Calculations on Hf2V3W4 in Immm with PBEsol yield a volume of 15.8 Å³/atom.

Calculations on Y3Pd4Ga4 in Immm with PET-MAD-S 1.6 (machine-learned potential) yield a volume of 18.8 Å³/atom.

With r2SCAN, we obtain for Sr6As2PAt3 in C2/m a volume of 37.0 Å³/atom.

Calculations on VFe2Pd6 in Fmmm with MACE-MPA-0 (machine-learned potential) yield a volume of 14.5 Å³/atom.

Calculations on RbLiSnCl6 in P312 with PBEsol yield a volume of 29.5 Å³/atom.

With HSE06, we obtain for In2Al2PSb3 in Cmm2 a volume of 29.5 Å³/atom.

Calculations on Mn4OsGe in Cmmm with PBEsol (remark: doubtful: it relaxed to a cell whose proportions differ from the given one's by over 8%) yield a volume of 11.9 Å³/atom.

Calculations on Pb3S2Te in C2/c with MACE-MPA-0 (machine-learned potential) yield a volume of 30.1 Å³/atom.

With PET-MAD-S 1.6 (machine-learned potential), we obtain for Y6Au4AlGa in I4/mmm a volume of 23.2 Å³/atom.

With HISS, we obtain for Zr3Ru3Ge2Si in P-62m a volume of 15.9 Å³/atom.

With PET-MAD-S 1.6+D3(BJ) (machine-learned potential), we obtain for AlGaGe2S6 in P312 a volume of 20.1 Å³/atom.

With PBEsol, we obtain for BaGeAsP in I2_12_12_1 a volume of 26.5 Å³/atom.

With PBEsol, we obtain for Cd3Al2GaAs3Se3 in Cm a volume of 25.2 Å³/atom.

With PBEsol, we obtain for Ti2Co3Al in Cmmm a volume of 12.3 Å³/atom.

With PBEsol, we obtain for MgZrPd2 in Fm-3m a volume of 17.0 Å³/atom.

Calculations on Mg2TeS in Cm with PBEsol yield a volume of 27.4 Å³/atom.